r2SCAN+rVV10 predicts that a gain peak (mostly the umbrella of CH3 bonded to Ge) in the infrared difference spectrum (after less before, reacting groups only, field normal to the surface, 20 cm-1 line width) of the step SiH3CH3(g) → SiH3* + CH3* (at neighbouring atoms of two dimers in one row (bare Ge and bare Ge)) on otherwise H-covered Si(001)-2×1 (2.4 nm² cell) (remark: the product may have lower forms) has a wave number (harmonic) of 1229 1/cm.
PBEsol gives the band of the Si-C stretch of CH3 bonded to Si (mixed with the skeletal bend at Si bonded to C, two N and O; one mode per cell) at the reacting site after the step O-H* + SiMe2(NMe2)2 → O-SiMe(NMe2)2* + CH4 on alpha-cristobalite SiO2 (101) surface carrying 4.9 × 10¹⁴ single silanols/cm² (computational cell 1.6 nm² in area) (remark: such values missed their lab check in r2SCAN+rVV10; the product may have lower forms) a wave number (harmonic) of 750 1/cm.